rev-vdW-DF2 gives Br_Te in 1T-hafnium ditelluride (1 in every 18 substituted) a density of states within about 0.4 eV of the Fermi level of 0.292 states/eV per atom.
r2SCAN meta-GGA gives Sc2Au2Zn3 [C2/m, #12] a density of states within about 0.4 eV of the Fermi level of 0.494 states/eV per atom.
HISS gives Pt_Ir in IrNi2 [I4/mmm, #139] (Pt doping level: 20%) (remark: doubtful: the cell isn't fully relaxed) a density of states within about 0.4 eV of the Fermi level of 0.356 states/eV per atom, a spin polarisation near the Fermi level of -33.99 %, a net spin moment of the cell of 14.45 μB and a largest spin moment on one atom of 1.108 μB.
r2SCAN meta-GGA gives Nb_Al× in Hf2NbAl [P4/mmm, #123] (32-site supercell) a density of states within about 0.4 eV of the Fermi level of 0.953 states/eV per atom.
r2SCAN+rVV10 gives Ni_In in beta-W-type Nb3In (1 in every 8 substituted) a density of states within about 0.4 eV of the Fermi level of 1.200 states/eV per atom.
DFT (PBEsol) predicts that a neutral Fe interstitial in YFe2O4 [C2/m] (28-atom cell) (remark: doubtful: the moment doesn't fit the electron count, so bands are partly filled on this k-mesh) has a density of states within about 0.4 eV of the Fermi level of 0.389 states/eV per atom, a spin polarisation near the Fermi level of 6.71 %, a net spin moment of the cell of 2.421 μB and a largest spin moment on one atom of 3.457 μB.
GAM gives Cu substituting for Co in TiFeCo4 [F-43m] (1 in 16) (remark: doubtful) a density of states within about 0.4 eV of the Fermi level of 1.141 states/eV per atom, a spin polarisation near the Fermi level of -60.86 %, a net spin moment of the cell of 31.03 μB and a largest spin moment on one atom of 2.938 μB.
HSE06 hybrid DFT gives Zr4GaSi [I422] a density of states within about 0.4 eV of the Fermi level of 0.624 states/eV per atom.
HISS gives V_Sc× (site 2 of 2) in MgSc2TaN4 [P2/m, #10] (32-site supercell) a density of states within about 0.4 eV of the Fermi level of 0.043 states/eV per atom.
r2SCAN+rVV10 gives V_Co× (next to 4 Co, 6 Cu and 2 Ni) in Co3NiCu4 [Amm2, #38] (32-site supercell) a density of states within about 0.4 eV of the Fermi level of 0.693 states/eV per atom, a spin polarisation near the Fermi level of -59.96 %, a net spin moment of the cell of 23.24 μB and a largest spin moment on one atom of 2.009 μB.
r2SCAN+rVV10+SOC predicts that Pd_Nb in Nb3Ir [Pm-3n, #223] (1 in every 24 substituted) has a density of states within about 0.4 eV of the Fermi level of 0.691 states/eV per atom.
DFT (PBEsol) gives Ca_Rh× (site 4 of 4) in Ca3Rh8In [Cm, #8] (36-site supercell) a density of states within about 0.4 eV of the Fermi level of 0.918 states/eV per atom.